Calculated properties

GaAlP2 in P-4m2, at the lattice parameters of InAlP2 by RPBE -> electron band mass 0.11 m₀
glaserite-type K3NaCr2O8 by GGA-PBEsol (remark: doubtful) -> electron band mass 4.88 m₀